First-principles data

MnPdF6 in I4/m; r²SCAN+U; computed band gap 1.42 eV
SrEuRh4P4 in P4/mmm; r2SCAN; formation energy -1.07 eV per atom